Computed values

## 0.25 ML O(hcp)/Ru(0001)-(2×2), Cl atom (bonded to 3 Ru of the surface) of reacted MoCl5 (split into Cl4Mo (on Ru) and Cl (on Ru)), coverage = 0.99/nm2
r2SCAN+rVV10 results
remark: other products may be lower
minimum Cl–Ru bond distance to the substrate: 2.46 Å
length of the longest bond from chlorine to surface ruthenium: 2.51 Å
height along the surface normal, measured from the adsorbate-free slab's topmost heavy atom: 0.8 Å

## hexagonal gallium nitride, strontium dopant on a gallium site, lowest-energy configuration for each charge state
HSE results
remark: not checked against measurements
formation energy relative to the unstrained crystal at -1.5% hydrostatic volume strain, charge +1, Fermi energy at the valence band edge: 304 meV
formation energy relative to the unstrained crystal at +1.5% hydrostatic volume strain, charge +1, Fermi energy at the valence band edge: -299 meV
formation energy at -2% (001) biaxial strain relative to the unstrained crystal, charge state +1, Fermi level at the valence band maximum: 695 meV
formation energy at +2% (001) biaxial strain relative to the unstrained crystal, charge state +1, Fermi level at the valence band maximum: -583 meV
formation enthalpy change of the defect in charge state +1 with uniaxial loading along [100] to -1% strain, preferred orientation, Fermi energy at the valence-band edge: 152 meV
formation enthalpy change of the defect in charge state +1 with uniaxial loading along [100] to +1% strain, preferred orientation, Fermi energy at the valence-band edge: -91 meV

## dissociation of adsorbed cyclo[CH(SiI)CHCHCHCH] into adsorbed Cp and adsorbed SiI on Si-terminated C54-TiSi2(111)
rev-vdW-DF2 results
remark: not checked against measurements; the surface itself rearranges
surface reaction energy ΔE, each adsorbate in its own cell: -0.17 eV

## reaction W((CH3)3CN)2* → W((CH3)3CN)* + (CH3)3CN* on Si-terminated tetragonal WSi2(112)
rev-vdW-DF2 results
remark: this method missed its lab check; a much lower path may exist
energy barrier for the surface reaction from the adsorbed initial state: 1.70 eV

## amorphous Si4O5N2, one Kr atom, at one cell's bottleneck, in a ring of 8 Si, 3 N and 5 O atoms, centred 1.86 Å from the nearest atom of the undisturbed glass, closest contact Kr to O 2.57 Å
rev-vdW-DF2 on r2SCAN+rVV10 geometries results
remark: not checked against measurements; a learned potential made the glass
gas permeation barrier, taken as the maximum insertion energy along the easiest path through the glass with respect to the free gas: 1.90 eV
migration energy E_m (deepest site to the peak of the lowest-barrier path across the glass): 1.79 eV

## zinc blende gallium phosphide in No. 216, silicon dopant on a gallium site, +1 charge state, 1 × 10²⁰ defects per cm³, at 300 K within the relaxation time approximation, excluding scattering by free carriers
HSE06 (partly with r2SCAN force constants) + T-matrix and Boltzmann transport results
remark: the same calculation in r2SCAN missed its lab check on dopants that give free carriers; the defect's scattering is probably a little low
phonon frequency at 50% thermal conductivity accumulation: 1.9 THz
mean free path below which phonons carry 50% of the heat: 770 nm

## 4H-silicon carbide, yttrium dopant on a silicon site, 4H polytype, charge 0, spin 1/2, on the quasi-cubic site of Si, about Cs symmetry, nucleus: Y with 5 C at 2.20 to 2.91 Å, part of the defect, 2.23 Å from the atom with the most spin
DD-PBE0 on HSE06 geometries results
spin-up minus spin-down electron count in the atom's Voronoi cell: 0.086 electrons

## α-alumina, interstitial arsenic, +3 charge state, 1 × 10²⁰ defects per cm³, excluding scattering by free carriers, isotropic average
r2SCAN + T-matrix and Boltzmann transport results
remark: this method missed its lab check on dopants that give free carriers; the defect's scattering is probably a little low
relative lowering of the 300 K lattice thermal conductivity: 35 %
increase in inverse thermal conductivity at 300 K: 14 m K/kW